Calculated properties

Compound  Space group  System  Method  Result
AgPS  I-4  -  r²SCANh  calculated band-gap energy 2.47 eV
Ca2CoFeO6  R-3  -  r²SCAN+U  total magnetic moment per atom 0.70 Bohr magnetons per atom
Be2Re3SiW3  P-62m  -  r2SCAN  formation enthalpy -0.11 eV per atom
Be5Rh  F-43m  -  r2SCAN  formation enthalpy -0.39 eV per atom
K2HfS3  Fddd  -  r2SCAN  calculated direct band gap 2.67 eV
hexagonal trisodium phosphide  P63/mmc  -  HSE06  total magnetic moment per atom 0.00 Bohr magnetons per atom
2H-plumbous iodide  -  -  optB86b-vdW  total magnetic moment per atom 0.00 Bohr magnetons per atom
CuLaS2  P21/c  gap: HSE06, wavelength: 589, thickness: 500  r²SCAN with independent particles and HSE06's gap, at long wavelengths  independent-particle refractive index in the long-wavelength limit 2.76; IPA birefringence Δn(0) in the static limit 0.099
Ag2Cl5IRe  Imma  -  r²SCAN+rVV10  crystallographic density Dx 4.81 g cm⁻³; signed distance to the hull of all other phases (positive above) 73 meV atom⁻¹; atomisation energy per atom 3.14 eV per atom
AgBr2Cu  I-42d  -  HSEsol  formation enthalpy -0.47 eV per atom
BaCoO2  P3121  -  PBE  total magnetic moment per atom 0.00 Bohr magnetons per atom
CrTe4Y2  Fd-3m  -  PBE  total magnetic moment per atom 0.57 Bohr magnetons per atom
BaI6Ra2  P-3m1  -  r²SCAN+rVV10  calculated direct band gap 4.02 eV
double perovskite CoIrLa2O6  -  -  r²SCAN+U  bulk modulus 171 GPa
Re2SnTa5W2  R-3m  -  r2SCAN  G 101 GPa; modulus of elasticity 268 GPa
Au2Bi2Li3Na  Pm  -  PBE  volume per atom 23.1 Å³ per atom
FeH5LiTh  C2221  -  r2SCAN  total magnetic moment per atom 0.00 Bohr magnetons per atom
Rb2GeF6  P-3m1  -  HSE06  calculated band-gap energy 8.55 eV
TmNi3RuB4  Pmn21  -  PBE  bulk modulus 219 GPa
CuCr2Se2SCl  P41  -  r²SCAN, averaged at 300 K  average hole effective mass 3.54 mₑ
FeH7MnNa  R3m  -  PBE  crystallographic density Dx 2.49 g cm⁻³; signed distance to the hull of all other phases (positive above) 144 meV atom⁻¹; atomisation energy per atom 2.49 eV per atom
jadeite-type NaAlGe2O6  C2/c  -  PBE  crystallographic density Dx 4.19 g cm⁻³; signed distance to the hull of all other phases (positive above) 10 meV atom⁻¹; atomisation energy per atom 5.09 eV per atom
Sr2MnTaO6  I4/m  -  PBE  formation enthalpy -2.70 eV per atom
MgVMoO4  Imma  -  r²SCAN+U  maximum local magnetic moment 1.69 μB; saturation magnetization 0.00 T; magnetic energy difference ΔE = E_other − EFM (lowest-energy other order) -131 meV per magnetic atom